Simulation summary

clean MgO(100) slab, B atom (bonded to 3 Cl, and to O of the surface) of intact adsorbed BCl3, adsorbed at a surface density of 0.71 × 10¹⁴ per cm² / r2SCAN on r2SCAN+rVV10 geometries (remark: a bond of the surface opens) / Bader effective charge of boron in the ground state: 2.12 e / final-state Bader charge of B, including the core-hole charge: 0.99 e / core-hole-induced increase in the adsorbate's Bader electron count (overestimates CT): 0.49
cubic Ga1 N1 in #216, B substituting for Ga at an intrinsic stacking fault (ISF) on (111), charge state 0 / DFT-r2SCAN / Bader charge on B at the site closest to the fault plane: 2.19 e / d_NN(B), site closest to fault plane: 1.667 Å / boron Bader net charge away from the fault (bulk-like site): 2.19 e / shortest interatomic distance to B at a site far from the fault: 1.662 Å / V_rel (far from the fault): -13.3 Å^3